1. H-terminated Si(100)-(2×1) (one H per dimer atom), surface Si atom (bonded to 3 Si, and to Ru of the adsorbate; 1.3 Å below the adsorbate-free surface's top heavy atom; one of 2 alike) beside the adsorbed product of the step Si-H* + RuCp2 → Si-Ru(C5H5)* + CpH, 0.85 nm⁻² coverage: r2SCAN+rVV10 (remark: the product may have lower forms) d_min(Si–Si) 2.28 angstrom, largest bond length d(Si–Si) 2.35 angstrom, substrate–adsorbate bond distance d(Si–Ru) 2.46 angstrom